- α-cristobalite SiO2(101) with 4.9 single silanols per nm², band of the bend of OH bonded to Si (mixed with the Si-O stretch of OH bonded to Si; motion of the slab's own bonds; 2 modes per cell) at the reacting site before the step O-H* + HfCp(NMe2)3 → O-Hf(C5H5)(NMe2)2* + HNMe2, 1.6 nm² cell: r²SCAN+rVV10 (remark: such values missed their lab check in r2SCAN+rVV10) intensity-weighted mean harmonic frequency 984 cm^-1